DFT results

WC run on SnTi₃ [Pm-3m, No. 221] (remark: doubtful: the average over energy may be far from the value at the Fermi level itself, and can even change the other way) finished: near-Fermi-level density of states (DOS, window half-width ≈ 0.2 eV) = 1.496 states/eV per atom
AM05 run on Al₂V₂FeMn₃ [Fmmm, No. 69] (remark: doubtful) finished: near-Fermi-level density of states (DOS, window half-width ≈ 0.2 eV) = 0.745 states/eV per atom, degree of spin polarisation around EF = -78.45 %, maximum local spin moment = 1.269 Bohr magnetons
optPBE-vdW run on AlFe₂ScO₆ [P4/mmm, No. 123] finished: near-Fermi-level density of states (DOS, window half-width ≈ 0.2 eV) = 0.494 states/eV per atom, degree of spin polarisation around EF = -36.80 %, maximum local spin moment = 2.305 Bohr magnetons
HSE06 run on TiV₄C₅ [R-3m, No. 166], -1% (0001) biaxial strain finished: near-Fermi-level density of states (DOS, window half-width ≈ 0.2 eV) = 0.233 states/eV per atom, energy difference ΔE with respect to the unstrained lattice = 4.220 meV atom⁻¹, direction-averaged in-plane stress σip (positive for tension) = -7.743 GPa
r2SCAN-L run on Hf₆CN₂ [P-31m, No. 162], -1.5% (10-10) biaxial strain finished: near-Fermi-level density of states (DOS, window half-width ≈ 0.2 eV) = 0.803 states/eV per atom
HLE17 run on Mo₂VS₄Te₂ [P3m1, No. 156], in the WMo₂S₄Te₂ lattice finished: near-Fermi-level density of states (DOS, window half-width ≈ 0.2 eV) = 0.228 states/eV per atom, degree of spin polarisation around EF = 33.44 %, maximum local spin moment = 1.604 Bohr magnetons
rev-vdW-DF2 run on CoAsS₃ [C2/m, No. 12] finished: near-Fermi-level density of states (DOS, window half-width ≈ 0.2 eV) = 0.062 states/eV per atom
r2SCAN run on Ir₅Ag₂ [I4/mmm, No. 139] finished: near-Fermi-level density of states (DOS, window half-width ≈ 0.2 eV) = 0.746 states/eV per atom
LDA run on AlPtV₆ [Pm-3, No. 200] finished: near-Fermi-level density of states (DOS, window half-width ≈ 0.2 eV) = 1.455 states/eV per atom
HSE06 run on ordered Ti₁.₅Zr₀.₅BiP [P3m1, No. 156] finished: near-Fermi-level density of states (DOS, window half-width ≈ 0.2 eV) = 0.263 states/eV per atom
HSE06 run on Au₂LaSbAs [P4/nmm, No. 129], in the LaPd₂SbAs lattice (remark: doubtful) finished: near-Fermi-level density of states (DOS, window half-width ≈ 0.2 eV) = 0.186 states/eV per atom
LAK run on Ti2ZnN [P63/mmc] finished: near-Fermi-level density of states (DOS, window half-width ≈ 0.2 eV) = 0.451 states/eV per atom
PBEsol run on Al₃WTi₂Sc₂ [I-4m2, No. 119] finished: near-Fermi-level density of states (DOS, window half-width ≈ 0.2 eV) = 0.596 states/eV per atom
WC run on Co₃Ru₃MoTa [P-4m2, No. 115], applied [100]–[001] shear of +2.25% finished: near-Fermi-level density of states (DOS, window half-width ≈ 0.2 eV) = 0.934 states/eV per atom
PBEsol run on ZnCa₂Sb₂ [C2/m, No. 12], +2% (010) biaxial strain finished: near-Fermi-level density of states (DOS, window half-width ≈ 0.2 eV) = 0.176 states/eV per atom, energy difference ΔE with respect to the unstrained lattice = 5.272 meV atom⁻¹, direction-averaged in-plane stress σip (positive for tension) = 1.552 GPa
MS0 run on NiZrSi₃ [Cmmm, No. 65], under 12 GPa pressure finished: near-Fermi-level density of states (DOS, window half-width ≈ 0.2 eV) = 0.200 states/eV per atom